DFT results

At the r2SCAN+rVV10 level, the reaction Al-N + H2 → Al-H + H-N of one molecule with one Al-N bond in amorphous AlN (at one 1.79 Å bond picked for a low product, with the attacked Al bonded to 4 N, and the leaving N to 3 Al at angles of 107° and 136° to the bond, in the product) (remark: a learned potential made the glass; other bonds change too; the attacked bond doesn't fully break) shows a distance from the attacked Al to the leaving N of 1.93 Å, a distance from the attacked Al to the molecule's attacking H of 1.73 Å, a distance from the molecule's attacking H to the transferred H of 3.15 Å and a distance from the leaving N to the transferred H of 1.03 Å.